Simulation summary

compound; symmetry; theory; remark; result
triclinic PbMnSn2Cl8 (lead manganese tin chloride); No. 2; r2SCAN+U+rVV10; -; "calculated lowest direct bandgap 3.29 eV; calculated fundamental gap including spin–orbit effects 2.71 eV"
orthorhombic Sr4GaON3; No. 61; r²SCAN; -; "Ga 4s PDOS per atom integrated over occupied states 0.9; centre of gravity of the occupied Ga 4s states with respect to the top of the valence band -7.36 eV; Ga 4p PDOS per atom integrated over occupied states 1.3; centre of gravity of the occupied Ga 4p states with respect to the top of the valence band -2.60 eV; O 2p PDOS per atom integrated over occupied states 5.4; centre of gravity of the occupied O 2p states with respect to the top of the valence band -2.64 eV"
monoclinic KSc5S8 (potassium scandium sulfide); No. 12; HSE; -; "calculated lowest direct bandgap 2.70 eV; calculated fundamental gap including spin–orbit effects 2.51 eV"
orthorhombic Y2Zn4Al3 intermetallic; No. 64; r²SCAN; -; "Zn–Al nearest-neighbor distance 2.55 Å; Y–Zn nearest-neighbor distance 3.07 Å"
tetragonal Ni9PtGe2 (nickel platinum germanide); No. 123; r²SCAN; -; "reflectivity at 450 nm 61 %; reflectivity at 550 nm 65 %; reflectivity at 633 nm 68 %; reflectivity at 650 nm 68 %"
monoclinic K2CoCl4F2; No. 12; r2SCAN+U; -; "hole effective mass along the b axis 0.99 m0; hole effective mass along the c axis 1.1 m0; hole effective mass perpendicular to the bc plane 25 m0"
orthorhombic CuSbTe; No. 62; r2SCAN+rVV10; -; "avg. Bader charge (Cu) 0.15 e; avg. Bader charge (Sb) 0.18 e; avg. Bader charge (Te) -0.33 e"
Ni15RhGe4; P4/mmm; r²SCAN; -; "Ni 3d PDOS per atom integrated over occupied states 8.8; Ni 3d-band center vs. EF (occupied states) -2.13 eV; Rh 4d PDOS per atom integrated over occupied states 8.3; Rh 4d-band center vs. EF (occupied states) -3.32 eV; Ge 4s PDOS per atom integrated over occupied states 1.5; Ge 4s-band center vs. EF (occupied states) -9.90 eV"
tetragonal RhPd3Cu2 intermetallic; No. 123; r²SCAN; -; "Pd–Cu nearest-neighbor distance 2.61 Å; Rh–Pd nearest-neighbor distance 2.74 Å"
orthorhombic lithium metaborate dihydrate; No. 61; r2SCAN shifted to the HSE06 gap; -; "index of refraction for a-polarized light (589 nm) 1.53; b-axis refractive index at 589 nm 1.50; refractive index for 589 nm light polarised parallel to the c-axis 1.50"
tetragonal CaCo2SiB; No. 107; r²SCAN; -; "reflectance dip wavelength 490 nm; dip reflectivity R_dip 33 %"
tetragonal CrFe3Ir12 intermetallic; No. 123; r²SCAN; metallic, and in good metals electrons carry most of the heat; "B/G 1.76; longitudinal wave speed cL 5.32 km s⁻¹; transverse speed of sound 3.02 km s⁻¹; Debye-averaged speed of sound 3.36 km s⁻¹; Debye temperature θD 417 K; minimum phonon thermal conductivity 1.1 W/m·K"
CdBeSe2; Pmc21; r²SCAN; -; VB1–VB2 splitting 0.28 eV
orthorhombic Ba2Si2O5(OH)2·H2O; No. 43; r²SCAN; -; "m*_DOS (electrons) 0.47 m0; effective DOS Nc (T = 300 K) 8.1e+18 cm^-3; energy separation to the next conduction band 1.12 eV; hole eff. mass 12 m0; density of states effective mass of holes 11 m0; valence-band effective DOS at 300 K 8.9e+20 cm^-3"
trigonal Pb2Bi2Te4S; No. 164; r2SCAN+rVV10; -; "Pb 6s PDOS per atom integrated over occupied states 1.9; centre of gravity of the occupied Pb 6s states with respect to the top of the valence band -7.58 eV; Pb 6p PDOS per atom integrated over occupied states 1.7; Bi 6s PDOS per atom integrated over occupied states 2.0; centre of gravity of the occupied Bi 6s states with respect to the top of the valence band -10.85 eV; Bi 6p PDOS per atom integrated over occupied states 2.6"
CaPdSeO6; P312; r²SCAN; -; "electron mass m* in the basal (ab) plane 2.8 m0; electron mass parallel to the c-axis 8.0 m0"
Y6CuSb2; P-62m; r2SCAN+rVV10; -; Cu local moment 0.07 μB
hexagonal SrRh6GeSb3; No. 187; r²SCAN; -; "imaginary part of the dielectric constant due to interband transitions at 0.5 eV 31; imaginary part of the dielectric constant due to interband transitions at 0.75 eV 29; imaginary part of the dielectric constant due to interband transitions at 1 eV 19; imaginary part of the dielectric constant due to interband transitions at 1.25 eV 26; imaginary part of the dielectric constant due to interband transitions at 1.5 eV 26; imaginary part of the dielectric constant due to interband transitions at 2 eV 19"
orthorhombic BaSrIn6 intermetallic; No. 25; r²SCAN; -; "Ba 5p PDOS per atom integrated over occupied states 5.9; Ba 5p-band center vs. EF (occupied states) -13.97 eV; In 5s PDOS per atom integrated over occupied states 1.3; In 5s-band center vs. EF (occupied states) -5.13 eV; In 5p PDOS per atom integrated over occupied states 2.2; In 5p-band center vs. EF (occupied states) -2.72 eV"
cubic Cs2HgPo; No. 225; r2SCAN+rVV10; -; E_f -0.85 eV/atom
CsLuZnS3; Cmcm; r2SCAN+rVV10 shifted to the HSE06 gap; -; "RI (long-wavelength limit) 2.17; ion-clamped dielectric constant 4.73; refractive index n (λ = 589 nm) 2.26; long-wavelength birefringence 0.096; birefringence at 589 nm 0.114; Abbe's number 20"
Na4CoPd3O8; C2/m; r2SCAN+U; -; average electron effective mass 0.92 m0
orthorhombic MgIn3Sn2 intermetallic; No. 65; r²SCAN; -; "L* 95; CIELAB a* 0.00; CIELAB b* (+ yellow, − blue) 0.00; chroma in the CIE L*a*b* colour space 0.00"
La2Au3ZnSn4; P-4m2; r²SCAN; -; "reflectivity at 450 nm 57 %; reflectivity at 550 nm 56 %; reflectivity at 633 nm 57 %; reflectivity at 650 nm 57 %"
tetragonal Hf3Cu intermetallic; No. 123; r²SCAN; -; "avg. Bader charge (Hf) 0.42 e; avg. Bader charge (Cu) -1.25 e"
triclinic C7H5N3O2; No. 2; HSE; -; calculated bandgap 3.45 eV
Ra2NpO2(PO4)2; C2/m; HSE; -; calculated bandgap 3.68 eV
tetragonal ScCo4B4 (scandium cobalt boride); No. 137; r²SCAN; -; "plasma energy 1.97 eV; r.m.s. Fermi speed 2.09 ×10⁵ m/s; ρλ 30.6 ×10⁻¹⁶ Ω m²; lowest free-carrier plasma energy 0.99 eV; maximum plasma frequency 2.31 eV; ρλ along the most favorable axis 23.0 ×10⁻¹⁶ Ω m²"
orthorhombic La3Ga2Sn3 intermetallic; No. 63; r²SCAN; -; "Fermi-level DOS projected onto La 5d orbitals (per eV per La atom) 0.44; Fermi-level DOS projected onto La 4f orbitals (per eV per La atom) 0.066; Fermi-level DOS projected onto Ga 4s orbitals (per eV per Ga atom) 0.019; Fermi-level DOS projected onto Ga 4p orbitals (per eV per Ga atom) 0.21; Fermi-level DOS projected onto Sn 5s orbitals (per eV per Sn atom) 0.009; Fermi-level DOS projected onto Sn 5p orbitals (per eV per Sn atom) 0.17"
tetragonal Zr2Fe2RhIrAl2; No. 115; r²SCAN; -; "average volume of zirconium atoms by Bader partitioning 12.0 Å³; average volume of iron atoms by Bader partitioning 15.3 Å³; average volume of rhodium atoms by Bader partitioning 22.6 Å³; average volume of iridium atoms by Bader partitioning 25.8 Å³; average volume of aluminum atoms by Bader partitioning 7.2 Å³"
rhombohedral Ba3W2O9 (barium tungsten oxide); No. 167; GW (G₀W₀@r2SCAN); -; "calculated lowest direct bandgap 5.69 eV; QP weight at the VBM 0.76; spectral weight of the quasiparticle peak at the CBM 0.81; calculated fundamental gap including spin–orbit effects 5.59 eV; calculated min. direct gap (incl. SOC) 5.63 eV"
monoclinic Li2Ba2ThS5 (lithium barium thorium sulfide); No. 12; r2SCAN+rVV10; -; calculated bandgap 2.16 eV